Calculated properties

* rutile titanium(IV) oxide [P4$_2$/mnm], Mn at the Ti position (MnTi), μ$_{tot}$(q = 0) = 3 μB, μ$_{tot}$(q = -1) = 4 μB: HISS (remark: depends on the cell's size; such barriers missed their lab check, and real ones can be far lower) Marcus activation energy for electron capture by the defect in charge state 0 0.26 eV